Crystal & System & Theory & Remark & Result \\
\hline
O(2×1)/Mo(110) with threefold-hollow adsorption at θ_O = 0.5 & C atom (bonded to H, N and 2 C; one of 2 alike) of intact adsorbed SiH3(NiPr2), coverage 0.89 per nm² & PBEsol ΔSCF on r2SCAN+rVV10 geometries & not checked against measurements; at best metastable, as a reacted form is lower; the hole is probably overscreened in this small cell & core-level C 1s binding-energy shift (relative to C bonded to H, N and 2 C in gaseous SiH3(NiPr2), after adding the adsorbate-free surface's work function) -0.20 eV \\
hydroxyl-covered (0001) face of alpha-Al$_{2}$O$_{3}$ with 15.3 bridged OH groups/nm² & band of the Al-O stretch of OH bonded to two Al (3 modes per cell) at the reacting site after the step O-H* + HfBr4 → O-HfBr3* + HBr, 1.4 nm² cell & rev-vdW-DF2 & not checked against measurements; the product may have lower forms; less sure, as it couples to atoms that were held & IR intensity per cell from the dynamic dipole normal to the surface 7.3 km/mol \\